monoclinic ordered Cd₀.₈Hg₀.₂S [Cm], N replacing S (site 3 of 5), 1 out of 15 by DFT-PBE => lattice parameter a 7.208 Å, cell length b 4.161 Å, c 17.21 Å, average distance from the dopant site to its 4 nearest neighbors 2.214 Å, volume change per atom -2.980 %
Ta5VC6 [C2/m] by DFT (LDA) => lattice parameter a 13.49 Å, cell length b 3.093 Å, c 6.175 Å, density ρ 13.60 g/cm³, mean nearest-neighbour (NN) spacing 2.160 Å, β (conventional cell) 103.2 °